Calculated properties

## gallium monoarsenide, point defect Au$_\text{Ga}$, charge state 0, 2 unpaired spins
r2SCAN results
remark: rough, as its electronic state depends on the k-points; sensitive to a small gap between the defect's levels
on-site IFC of Au (softest axis): 5.6 eV/Å²
intermediate principal on-site spring constant k$_{mid}$ of gold: 5.6 eV/Å²
on-site spring constant k$_{max}$ of gold in the direction of greatest stiffness: 8.1 eV/Å²